Simulation summary

## reaction of HF with SiF3–GeH3 (model compound for SiGe) that cleaves the Si–Ge linkage in aqueous solution, associative pathway, 3 additional explicit waters, etchant concentration 1 mol/L
DLPNO-CCSD(T)/CBS//B3LYP-D4 plus ωB97M-V/SMD solvation results
remark: this method missed its lab check; a lower path may exist; ωB97M-V's barriers for Ge and SiGe are far above those from measured etch rates
Gibbs free energy barrier at 25 °C (largest rise from the reactants or any preceding minimum): 93.4 kJ/mol
decadic logarithm of the Eyring–Polanyi rate per bond in s⁻¹ at 25 °C with etchant at 1 mol dm⁻³: -3.6

## Si(SiH3)3-H + F⁻ (aqueous Si-H cleavage, Si cluster model), adduct-free direct pathway, 1 M etchant, 3 added explicit waters
DLPNO-CCSD(T)/CBS//B3LYP-D4 plus ωB97M-V/SMD solvation results
remark: this method missed its lab check
Gibbs free energy barrier at 25 °C (largest rise from the reactants or any preceding minimum): 140.4 kJ/mol
decadic logarithm of the Eyring–Polanyi rate per bond in s⁻¹ at 25 °C with etchant at 1 mol dm⁻³: -11.8

## breaking of the Si-N bond of the SiN_x model cluster Si(OH)2F-NHSiH3 by the HF/H3O⁺ pair in water, 3 more waters included explicitly, 1 mol dm⁻³ etchant with its components already associated, proceeds associatively
ωB97M-V/SMD//B3LYP-D4 results
remark: this method missed its lab check; ωB97M-V's Si-N barriers are far below those from measured etch rates
Gibbs free energy barrier at 25 °C (largest rise from the reactants or any preceding minimum): 37.6 kJ/mol
lg(k/s⁻¹) per bond from Eyring theory at 25 °C and c(preassociated etchant) = 1 mol/L: 6.2

## reaction of HCl with Ti(OH)2F–OTi(OH)3 (model compound for TiO2) that cleaves the Ti–O linkage in aqueous solution, via initial addition of the incoming ligand to the metal, 1 M etchant as a preformed complex, 3 added explicit waters
PBE0-D3(BJ)/SMD//B3LYP-D4 results
remark: this method missed its lab check; the metal has fewer neighbors than in many solids, so may react far more easily than its film; the metal may hold too few waters; ωB97M-V's barriers on metals are below measured ones; forms with a further bridge, which can be much lower, were left out
Gibbs free energy barrier at 25 °C (largest rise from the reactants or any preceding minimum): 33.8 kJ/mol
lg(k/s⁻¹) per bond from Eyring theory at 25 °C and c(preassociated etchant) = 1 mol/L: 6.9

## ethylenediamine-assisted hydrolysis of the Si–O bond in Si(OSiH3)F2-OSiH3 (SiO2 cluster model) in aqueous solution, 3 added explicit waters, c(etchant) = 1 mol/L, associative path instead of the lowest path located
LC-ωPBE-D3(BJ)/SMD//B3LYP-D4 results
remark: this method missed its lab check
Gibbs free energy barrier at 25 °C (largest rise from the reactants or any preceding minimum): 47.7 kJ/mol

## the aqueous cleavage of the Mo-O bond of MoO2(OH)-OMoO2OH (a cluster model of MoO3) by HCl, 3 further explicit waters, etchant at 1 mol/L, its parts already together, an alternative to the lowest path found, direct path with no adduct
PBE0-D3(BJ)/SMD//B3LYP-D4 results
remark: this method missed its lab check; the metal has fewer neighbors than in many solids, so may react far more easily than its film; the metal may hold too few waters; ωB97M-V's barriers on metals are below measured ones; forms with a further bridge, which can be much lower, were left out
Gibbs free energy barrier at 25 °C (largest rise from the reactants or any preceding minimum): 84.5 kJ/mol

## aqueous Si(OSiH3)3-OSiH3 + OH⁻ reaction (Si–O cleavage, SiO2 cluster model), associative pathway, 3 additional explicit waters, etchant concentration 1 mol/L
LC-ωPBE-D3(BJ)/SMD//B3LYP-D4 results
remark: this method missed its lab check
Gibbs free energy barrier at 25 °C (largest rise from the reactants or any preceding minimum): 62.9 kJ/mol
decadic logarithm of the Eyring–Polanyi rate per bond in s⁻¹ at 25 °C with etchant at 1 mol dm⁻³: 1.8

## aqueous cleavage of the Si-H bond of Si-H on the dimer of a nine-atom cage cut from Si(100) and capped with H (a cluster model of silicon) by OH⁻, associative pathway, 3 additional explicit waters, etchant concentration 1 mol/L
r²SCAN-D4/SMD//B3LYP-D4 results
remark: this method missed its lab check
Gibbs free energy barrier at 25 °C (largest rise from the reactants or any preceding minimum): 66.1 kJ/mol
decadic logarithm of the Eyring–Polanyi rate per bond in s⁻¹ at 25 °C with etchant at 1 mol dm⁻³: 1.2

## F⁻-induced Si–Ge bond scission in the SiGe model cluster SiH(GeH3)(SiH3)-GeH3 in water, associative pathway, 3 additional explicit waters, etchant concentration 1 mol/L
LC-ωPBE-D3(BJ)/SMD//B3LYP-D4 results
remark: this method missed its lab check; ωB97M-V's barriers for Ge and SiGe are far above those from measured etch rates
Gibbs free energy barrier at 25 °C (largest rise from the reactants or any preceding minimum): 114.9 kJ/mol
decadic logarithm of the Eyring–Polanyi rate per bond in s⁻¹ at 25 °C with etchant at 1 mol dm⁻³: -7.3

## the aqueous cleavage of the Si-O bond of Si(CH3)3-OSi(OH)3 (a cluster model of a silylated oxide or low-k film) by acid hydrolysis with H3O⁺, 3 further explicit waters, etchant at 1 mol/L, direct path with no adduct
ωB97M-V/SMD//B3LYP-D4 results
remark: this method missed its lab check; probably too high, as the hydronium must stay beside the bond
Gibbs free energy barrier at 25 °C (largest rise from the reactants or any preceding minimum): 93.3 kJ/mol
decadic logarithm of the Eyring–Polanyi rate per bond in s⁻¹ at 25 °C with etchant at 1 mol dm⁻³: -3.6
dilute-limit log k at 25 °C (k = second-order Eyring rate constant per bond in M⁻¹ s⁻¹): -3.6

## the aqueous cleavage of the Si-N bond of SiH-NH at a corner of the cage Si4(NH)6, whose other corners bear H (a cluster model of silicon nitride) by HF, 3 further explicit waters, etchant at 1 mol/L, associative path
r²SCAN-D4/SMD//B3LYP-D4 results
remark: this method missed its lab check; ωB97M-V's Si-N barriers are far below those from measured etch rates
Gibbs free energy barrier at 25 °C (largest rise from the reactants or any preceding minimum): 18.3 kJ/mol
decadic logarithm of the Eyring–Polanyi rate per bond in s⁻¹ at 25 °C with etchant at 1 mol dm⁻³: 9.6

## Si–Si oxidation by HO2⁻(aq) in silicon modeled as the Si(SiH3)2(OH)-SiH3 cluster, stepwise oxidation mechanism, 2 additional explicit waters, etchant concentration 1 mol/L
LC-ωPBE-D3(BJ)/SMD//B3LYP-D4 results
remark: this method missed its lab check
Gibbs free energy barrier at 25 °C (largest rise from the reactants or any preceding minimum): 43.3 kJ/mol
decadic logarithm of the Eyring–Polanyi rate per bond in s⁻¹ at 25 °C with etchant at 1 mol dm⁻³: 5.2

## Ti-O cleavage reaction in the wet etch of Ti silicate by aqueous HF2⁻ (model cluster Ti(OH)3-OSi(OH)3), 3 addl. explicit H2O, 1 M etchant, alt. path (not lowest found), ligand association at the metal first
r²SCAN-D4/SMD//B3LYP-D4 results
remark: this method missed its lab check; the metal has fewer neighbors than in many solids, so may react far more easily than its film; the metal may hold too few waters; ωB97M-V's barriers on metals are below measured ones; forms with a further bridge, which can be much lower, were left out
Gibbs free energy barrier at 25 °C (largest rise from the reactants or any preceding minimum): 55.4 kJ/mol

## the aqueous cleavage of the In-Sb bond of InCl2(H2O)-SbH2 (a cluster model of InSb) by HF, 3 further explicit waters, etchant at 1 mol/L, a path on which the metal first binds the new group
PBE0-D3(BJ)/SMD//B3LYP-D4 results
remark: this method missed its lab check; the metal has fewer neighbors than in many solids, so may react far more easily than its film; the metal may hold too few waters; ωB97M-V's barriers on metals are below measured ones
Gibbs free energy barrier at 25 °C (largest rise from the reactants or any preceding minimum): 95.5 kJ/mol
decadic logarithm of the Eyring–Polanyi rate per bond in s⁻¹ at 25 °C with etchant at 1 mol dm⁻³: -3.9

## aqueous-phase Si–Ge bond scission in the SiGe model cluster SiH2(GeH3)-GeH3 by H2O with the assistance of F⁻, 3 added explicit waters, c(etchant) = 1 mol/L, associative path instead of the lowest path located
ωB97M-V/C-PCM//B3LYP-D4 results
remark: this method missed its lab check; rough, as a constrained structure stands in for a saddle; ωB97M-V's barriers for Ge and SiGe are far above those from measured etch rates
Gibbs free energy barrier at 25 °C (largest rise from the reactants or any preceding minimum): 82.5 kJ/mol

## Si–Cl cleavage reaction of SiCl(OH)2-Cl with HF2⁻ in water, associative pathway, 3 additional explicit waters, etchant concentration 1 mol/L
ωB97M-V/C-PCM//B3LYP-D4 results
remark: this method missed its lab check
Gibbs free energy barrier at 25 °C (largest rise from the reactants or any preceding minimum): 32.2 kJ/mol
decadic logarithm of the Eyring–Polanyi rate per bond in s⁻¹ at 25 °C with etchant at 1 mol dm⁻³: 7.1

## Si-O bond cleavage in SiF3-OB(OH)2 (a borosilicate glass cluster model) by HF with H3O⁺ in aqueous solution, 3 more waters included explicitly, 1 mol dm⁻³ etchant with its components already associated, proceeds associatively
LC-ωPBE-D3(BJ)/SMD//B3LYP-D4 results
remark: this method missed its lab check
Gibbs free energy barrier at 25 °C (largest rise from the reactants or any preceding minimum): 52.7 kJ/mol
lg(k/s⁻¹) per bond from Eyring theory at 25 °C and c(preassociated etchant) = 1 mol/L: 3.6

## the aqueous cleavage of the Ge-Ge bond of Ge(GeH3)3-GeH3 (a cluster model of germanium) by water, 3 further explicit waters, in pure water, direct path with no adduct
LC-ωPBE-D3(BJ)/SMD//B3LYP-D4 results
remark: this method missed its lab check; rough, as its top isn't a saddle; ωB97M-V's barriers for Ge and SiGe are far above those from measured etch rates
Gibbs free energy barrier at 25 °C (largest rise from the reactants or any preceding minimum): 199.2 kJ/mol
decadic logarithm of the Eyring–Polanyi rate per bond in s⁻¹ at 25 °C in neat water: -22.1

## the aqueous cleavage of the Si-H bond of Si(SiH3)3-H (a cluster model of silicon) by H2F3⁻, 3 further explicit waters, etchant at 1 mol/L, associative path
PBE0-D3(BJ)/SMD//B3LYP-D4 results
remark: this method missed its lab check
Gibbs free energy barrier at 25 °C (largest rise from the reactants or any preceding minimum): 81.5 kJ/mol
decadic logarithm of the Eyring–Polanyi rate per bond in s⁻¹ at 25 °C with etchant at 1 mol dm⁻³: -1.5

## reaction of HCl with Ga(OH)2(H2O)–NH2 (model compound for GaN) that cleaves the Ga–N linkage in aqueous solution, via initial addition of the incoming ligand to the metal, 1 M etchant as a preformed complex, 3 added explicit waters
r²SCAN-D4/SMD//B3LYP-D4 results
remark: this method missed its lab check; the metal has fewer neighbors than in many solids, so may react far more easily than its film; the metal may hold too few waters; ωB97M-V's barriers on metals are below measured ones
Gibbs free energy barrier at 25 °C (largest rise from the reactants or any preceding minimum): 37.8 kJ/mol
lg(k/s⁻¹) per bond from Eyring theory at 25 °C and c(preassociated etchant) = 1 mol/L: 6.2

## reaction Si(SiH3)2(OH)-SiH3 + H2O (Si-Si cleavage, aqueous, Si cluster model), 2 further explicit waters, in pure water, a second alternative to the lowest path found, direct path with no adduct
LC-ωPBE-D3(BJ)/SMD//B3LYP-D4 results
remark: this method missed its lab check
Gibbs free energy barrier at 25 °C (largest rise from the reactants or any preceding minimum): 136.5 kJ/mol

## oxidative attack of H2O2 on the Si–Ge bond of the SiH2(GeH3)–GeH3 cluster model of SiGe in water, stepwise oxidation mechanism, 3 additional explicit waters, etchant concentration 1 mol/L
r²SCAN-D4/SMD//B3LYP-D4 results
remark: this method missed its lab check; ωB97M-V's barriers for Ge and SiGe are far above those from measured etch rates
Gibbs free energy barrier at 25 °C (largest rise from the reactants or any preceding minimum): 90.6 kJ/mol
decadic logarithm of the Eyring–Polanyi rate per bond in s⁻¹ at 25 °C with etchant at 1 mol dm⁻³: -3.1

## Si–F bond-breaking reaction of Si(OH)3-F with H3PO4 in water, 3 added explicit waters, c(etchant) = 1 mol/L, associative path instead of the lowest path located
LC-ωPBE-D3(BJ)/SMD//B3LYP-D4 results
remark: this method missed its lab check
Gibbs free energy barrier at 25 °C (largest rise from the reactants or any preceding minimum): 74.7 kJ/mol

## Si-N bond breaking by acid hydrolysis (H3O⁺, aqueous) in the Si(OH)3-N(CH3)2 cluster model of SiCN, 3 added explicit waters, c(etchant) = 1 mol/L, associative path instead of the lowest path located
r²SCAN-D4/SMD//B3LYP-D4 results
remark: this method missed its lab check; ωB97M-V's Si-N barriers are far below those from measured etch rates
Gibbs free energy barrier at 25 °C (largest rise from the reactants or any preceding minimum): 31.9 kJ/mol

## Si-C hydrolysis step in acidic wet etching of low-k OSG (modeled by the SiF3-CH3 cluster) with aqueous H3O⁺, associative pathway, 6 additional explicit waters, etchant concentration 1 mol/L
LC-ωPBE-D3(BJ)/SMD//B3LYP-D4 results
remark: this method missed its lab check; probably too high, as the hydronium must stay beside the bond
Gibbs free energy barrier at 25 °C (largest rise from the reactants or any preceding minimum): 154.9 kJ/mol
decadic logarithm of the Eyring–Polanyi rate per bond in s⁻¹ at 25 °C with etchant at 1 mol dm⁻³: -14.3

## Si-H bond oxidation by HOCl in aqueous solution (Si cluster model Si(SiH3)3-H), oxidation in a single elementary step, 1 molar etchant, 3 more waters included explicitly
ωB97M-V/C-PCM//B3LYP-D4 results
remark: this method missed its lab check; B3LYP-D4 and ωB97M-V disagree, so the saddle may be misplaced
Gibbs free energy barrier at 25 °C (largest rise from the reactants or any preceding minimum): 152.8 kJ/mol
decadic logarithm of the Eyring–Polanyi rate per bond in s⁻¹ at 25 °C with etchant at 1 mol dm⁻³: -14.0

## cleavage of the Si–N bond of the silicon nitride cluster model Si(NH2)3-N(SiH3)2 by H2SO4 in aqueous solution, 3 more waters included explicitly, 1 mol dm⁻³ etchant with its components already associated, proceeds associatively
ωB97M-V/SMD//B3LYP-D4 results
remark: this method missed its lab check; probably overstates the barrier, as another protonated group would leave first; ωB97M-V's Si-N barriers are far below those from measured etch rates
Gibbs free energy barrier at 25 °C (largest rise from the reactants or any preceding minimum): 83.3 kJ/mol
lg(k/s⁻¹) per bond from Eyring theory at 25 °C and c(preassociated etchant) = 1 mol/L: -1.8

## hydrolysis of the Ge–Si bond in the SiGe cluster model Ge(SiH3)2(OH)-SiH3 by H2O in aqueous solution, direct mechanism in pure water, no adduct, 3 extra explicit H2O
ωB97M-V/C-PCM//B3LYP-D4 results
remark: this method missed its lab check; ωB97M-V's barriers for Ge and SiGe are far above those from measured etch rates
Gibbs free energy barrier at 25 °C (largest rise from the reactants or any preceding minimum): 170.7 kJ/mol
decadic logarithm of the Eyring–Polanyi rate per bond in s⁻¹ at 25 °C in neat water: -17.1

## aqueous GeH(SiH3)(OH)-SiH3 + HF2⁻ reaction (Ge–Si cleavage, SiGe cluster model), extra explicit waters: 3, etchant: 1 M, mechanism: direct (no adduct), path: alternative to the lowest found
LC-ωPBE-D3(BJ)/SMD//B3LYP-D4 results
remark: this method missed its lab check; ωB97M-V's barriers for Ge and SiGe are far above those from measured etch rates
Gibbs free energy barrier at 25 °C (largest rise from the reactants or any preceding minimum): 160.2 kJ/mol

## the aqueous oxidation of the Ge-Si bond of Ge(OSiH3)2(SiH3)-SiH3 (a cluster model of SiGe under its native oxide) by HO2⁻, 3 further explicit waters, etchant at 1 mol/L, an alternative to the lowest path found, multistep oxidation
r²SCAN-D4/SMD//B3LYP-D4 results
remark: this method missed its lab check; rough, as a constrained structure stands in for a saddle; ωB97M-V's barriers for Ge and SiGe are far above those from measured etch rates
Gibbs free energy barrier at 25 °C (largest rise from the reactants or any preceding minimum): 29.9 kJ/mol

## Si-O bond-breaking step in wet etching of low-k OSG (modeled by the Si(CH3)(OH)2-OSiH3 cluster) by HF plus H3O⁺ in water, 3 extra explicit H2O, [preassociated etchant] = 1 M, associative alternative to the lowest-energy path found
LC-ωPBE-D3(BJ)/SMD//B3LYP-D4 results
remark: this method missed its lab check
Gibbs free energy barrier at 25 °C (largest rise from the reactants or any preceding minimum): 67.1 kJ/mol

## the aqueous cleavage of the Si-C bond of Si(CH2SiH3)2(OH)-CH2SiH3 (a cluster model of SiC or SiCO) by water, 3 further explicit waters, in pure water, an alternative to the lowest path found, dissociative path
PBE0-D3(BJ)/SMD//B3LYP-D4 results
remark: this method missed its lab check; rough, as a constrained structure stands in for a saddle
Gibbs free energy barrier at 25 °C (largest rise from the reactants or any preceding minimum): 187.2 kJ/mol